{"compound": "CsZnInP2", "space_group": "C2/m", "system": "(010) surface, 8.3 Å film", "method": "PBEsol", "electron affinity [eV]": 3.08}
{"compound": "GaSiO3", "space_group": "P-31m", "system": "(11-20) slab, 9.4 Å film", "method": "PBEsol", "electron affinity [eV]": 4.15}
{"compound": "Sr2ZnPBi", "space_group": "P21/m", "system": "(010) surface, 4.5 Å film", "method": "HSE06", "electron affinity [eV]": 2.72}
{"compound": "BeCdSe2", "space_group": "Pna2_1", "system": "(100) slab, 13.5 Å film", "method": "HSE06", "electron affinity [eV]": 3.50}
{"compound": "CaWO4", "space_group": "I41/amd", "system": "(100) surface, 11.0 Å film", "method": "r2SCAN", "electron affinity [eV]": 3.10}
{"compound": "AlSiP3", "space_group": "Pnma", "system": "(001) slab, 12.1 Å film", "method": "r2SCAN", "electron affinity [eV]": 4.67}
{"compound": "AgCuIn2Se4", "space_group": "I-42m", "system": "(100) slab, 11.8 Å film", "method": "HSE06", "electron affinity [eV]": 5.22}
{"compound": "α-cristobalite SiO2", "space_group": "P41212", "system": "(101) surface, 8.2 Å film", "method": "HISS", "electron affinity [eV]": 2.30, "expt.": "SiO2 (amorphous): electron affinity = 0.9 eV (298 K)"}
{"compound": "SnGe", "space_group": "P2_1", "system": "(100) slab, 12.6 Å film, hydrogen-capped", "method": "HSE06", "electron affinity [eV]": 3.96}
{"compound": "BaAg2GeS4", "space_group": "I222", "system": "(001) slab, 11.9 Å film", "method": "HSE06", "electron affinity [eV]": 3.38}
{"compound": "KNO2", "space_group": "P21/c", "system": "(001) surface, 13.4 Å film", "method": "LDA", "electron affinity [eV]": 2.73}
{"compound": "GaAl4PAs4", "space_group": "Imm2", "system": "(010) slab, 10.0 Å film", "method": "HSE06", "electron affinity [eV]": 4.27}
{"compound": "H2Cd2O3", "system": "nanosheet", "method": "HISS", "electron affinity [eV]": 1.79}
{"compound": "tungsten(IV) telluride", "space_group": "P-6m2", "system": "nanosheet, 3 layers", "method": "r2SCAN+rVV10", "electron affinity [eV]": 3.70}
{"compound": "Cs3RbNa2As2", "space_group": "P3m1", "system": "(11-20) slab, 10.8 Å film", "method": "r2SCAN", "electron affinity [eV]": 2.01}
{"compound": "Sr2MgBi2", "space_group": "Cmc2_1", "system": "(100) slab, 9.7 Å film", "method": "TM", "electron affinity [eV]": 3.29}
{"compound": "Sc3InN4", "space_group": "I4/mmm", "system": "(100) slab, 4.5 Å film", "method": "LDA", "electron affinity [eV]": 2.98}
{"compound": "SrHfP2", "space_group": "R3m", "system": "(11-20) slab, 5.7 Å film", "method": "HISS", "electron affinity [eV]": 3.11}
{"compound": "tetragonal sodium tetrahydroaluminate", "system": "(101) slab, 13.5 Å film", "method": "r2SCAN", "electron affinity [eV]": 0.71}
{"compound": "ScSe2", "space_group": "C2/m", "system": "(001) surface, 15.7 Å film", "method": "r2SCAN", "electron affinity [eV]": 4.40}
{"compound": "Sr2IrNiO6", "space_group": "I4/m", "system": "(100) surface, 10.9 Å film", "method": "r2SCAN", "electron affinity [eV]": 4.89}
{"compound": "Ba3SiO", "space_group": "Pnma", "system": "(001) surface, 11.1 Å film", "method": "HSE06", "electron affinity [eV]": 1.42}
{"compound": "Sc5Ga2N7", "space_group": "C2/m", "system": "(001) slab, 13.7 Å film", "method": "LDA", "electron affinity [eV]": 3.08}
{"compound": "potassium trifluoromanganate", "system": "(100) surface slab, about 9 Å thick, with Br for the outermost F", "method": "PBEsol", "electron affinity [eV]": 3.77}
{"compound": "Hg3Se2Te", "space_group": "Cc", "system": "(010) slab, 20.0 Å film", "method": "mBEEF", "electron affinity [eV]": 5.30}
{"compound": "WSnF5", "space_group": "C2/c", "system": "(100) slab, 8.4 Å film", "method": "r2SCAN+SOC", "electron affinity [eV]": 4.16}
{"compound": "Sc2In3N5", "space_group": "R3m", "system": "(11-20) slab, 3.5 Å film", "method": "PBEsol", "electron affinity [eV]": 3.14}
{"compound": "yttrium orthoniobate", "space_group": "P2/c", "system": "(010) slab, 10.8 Å film", "method": "PBEsol", "electron affinity [eV]": 3.88}
{"compound": "CaZnSn", "space_group": "F-43m", "system": "(110) slab, 7.0 Å film", "method": "r2SCAN+D3(BJ)-ATM", "electron affinity [eV]": 3.77}
{"compound": "MgZn4Se5", "space_group": "I-4", "system": "(100) slab, 13.5 Å film", "method": "BEEF-vdW", "electron affinity [eV]": 4.75}
{"compound": "rhombohedral gallium(III) fluoride", "system": "(10-10) slab, 5.8 Å film", "method": "HISS", "electron affinity [eV]": 4.65}
{"compound": "LaNiBi", "space_group": "F-43m", "system": "(110) slab, 4.7 Å film", "method": "HSEsol", "electron affinity [eV]": 2.43}